{"compound": "AlAs₄GaIn₂", "space_group": "P4̄2m", "method": "MACE-MPA-0 (machine-learned potential)", "ΔEf [eV per atom]": -0.3}